Crystal, Symmetry, Case, observed, Theory, Remark, Result
Cs3RbBr2I2, R-3m, "neutral Br vacancy, 32-atom cell", -, PBE0, -, calculated widest gap near the Fermi level 3.901 eV; calculated gap between filled and empty levels 1.105 eV; net spin moment of the cell 1 μB; largest spin moment on one atom 0.018 μB
rhombohedral Mg3CdS4, R3m, "In atom occupying a Cd lattice site, under -1.5% of biaxial strain in the (111) plane, 1 in 4", -, HSE, -, calculated widest gap near the Fermi level 2.807 eV; calculated gap between filled and empty levels 0.245 eV; largest spin moment on one atom 0.302 μB
orthorhombic In2GaAsSb2, Pmn21, -, -, B3LYP, doubtful, calculated widest gap near the Fermi level 0.287 eV; calculated gap between filled and empty levels 0.287 eV
AlBP2, -, "Si substituting for Al in a sheet, 1 in 8", -, PBE0@PBE, -, calculated widest gap near the Fermi level 1.901 eV; calculated gap between filled and empty levels 1.047 eV; net spin moment of the cell 1 μB; largest spin moment on one atom 0.120 μB
rhombohedral MgCdS2, R3m, -, -, r²SCAN, -, calculated widest gap near the Fermi level 2.350 eV; calculated gap between filled and empty levels 2.350 eV
Mo3S4Se2, -, nanosheet, -, HSE06@PBE, -, calculated widest gap near the Fermi level 2.246 eV; calculated gap between filled and empty levels 2.246 eV
Na3In2CoO6, C2/m, -, -, r²SCAN, -, calculated widest gap near the Fermi level 2.115 eV; calculated gap between filled and empty levels 2.115 eV
Pb2SnBr2I4, P3m1, "neutral I-on-Br antisite (next to 3 Sn), 36-atom cell", -, DFT-LDA, -, calculated widest gap near the Fermi level 1.838 eV; calculated gap between filled and empty levels 1.838 eV
orthorhombic SiGe, Imm2, "Sn atom occupying a Ge lattice site (site 3 of 3), 1 in 15", "Si0.5Ge0.5 (alloy, amorphous): optical gap 1.45 eV (film, hydrogenated a-Si,Ge:H, about 50 at.% Ge, glow discharge, Tauc plot)", PBE0@PBE, -, calculated widest gap near the Fermi level 1.512 eV; calculated gap between filled and empty levels 1.512 eV
trigonal Mg3CdZn2Se6, P3m1, -, -, optB88-vdW, -, calculated widest gap near the Fermi level 1.422 eV; calculated gap between filled and empty levels 1.422 eV
orthorhombic CsAg2I3, Cmcm, "neutral I-on-Ag antisite, 24-atom cell", -, HSE06@PBE, -, calculated widest gap near the Fermi level 2.312 eV; calculated gap between filled and empty levels 2.312 eV
hexagonal CsLuAsBr, P-6m2, "neutral O in an interstitial position, 32-atom cell", -, AM05, -, calculated widest gap near the Fermi level 1.139 eV; calculated gap between filled and empty levels 0.000 eV
W4Se5Te3, P3m1, "neutral Te interstitial, 36-atom cell", -, B3LYP, "doubtful: the cells may differ in a second way, such as a distortion that only some of them made, so their differences needn't come from the stated change", calculated widest gap near the Fermi level 0.782 eV; calculated gap between filled and empty levels 0.782 eV
hexagonal La2O3, P-3m1, "P substituting for O (4-fold site), 16.7% P", undoped La2O3 (P-3m1): band gap 6.0 eV, PBE+D3(BJ), "doubtful: the moment doesn't fit the electron count, so bands are partly filled on this k-mesh", calculated widest gap near the Fermi level 0.838 eV; calculated gap between filled and empty levels 0.000 eV
MgH2O2, -, "Cd atom occupying a Mg lattice site in a sheet, 1 in 7", -, GGA-PBEsol, -, calculated widest gap near the Fermi level 2.965 eV; calculated gap between filled and empty levels 2.965 eV
rhombohedral SnGe3Si2N8, R3m, -, -, GGA-PBEsol, -, calculated widest gap near the Fermi level 2.028 eV; calculated gap between filled and empty levels 2.028 eV
BiSb3S2Te4, Cm, "neutral Bi-on-Te antisite (site 3 of 4), 30-atom cell", -, PBE+D3, -, calculated widest gap near the Fermi level 0.425 eV; calculated gap between filled and empty levels 0.000 eV
rutile-type nickel difluoride, -, -, band gap 9.0 eV, r²SCAN+rVV10, -, calculated widest gap near the Fermi level 3.033 eV; calculated gap between filled and empty levels 3.033 eV
MgZnO2, P-6m2, -, Mg0.5Zn0.5O (alloy): band gap 4.5 eV (film), HSE, -, calculated widest gap near the Fermi level 2.965 eV; calculated gap between filled and empty levels 2.965 eV
monoclinic HgP4, P21/c, -, -, DFT-LDA, -, calculated widest gap near the Fermi level 0.567 eV; calculated gap between filled and empty levels 0.567 eV
rhombohedral AlBN2, R3m, "neutral N vacancy (site 1 of 4), 32-atom cell", -, r²SCAN, -, calculated widest gap near the Fermi level 1.816 eV; calculated gap between filled and empty levels 0.079 eV
monoclinic Ga4AlP4As, Cm, -, -, GGA-PBEsol, -, calculated widest gap near the Fermi level 1.393 eV; calculated gap between filled and empty levels 1.393 eV
tetragonal Ba2PbHfO6, P4/mmm, -, -, WC, -, calculated widest gap near the Fermi level 0.998 eV; calculated gap between filled and empty levels 0.998 eV
trigonal YScInN3, P3m1, "neutral Li in an interstitial position, 24-atom cell", -, mBJ, -, calculated widest gap near the Fermi level 2.140 eV; calculated gap between filled and empty levels 0.000 eV